DFT results

| Compound | Space group | Case | Functional | Result |
|---|---|---|---|---|
| La₉Y₂Fe₄In₉ | #65 | - | GGA-PBE | a-axis length 15.14 angstrom; b lattice parameter 22.33 angstrom; unit cell dimension c 3.814 angstrom |
| MnBiSbS4 | - | sheet | LAK | magnetization M 0.71 μ_B/atom |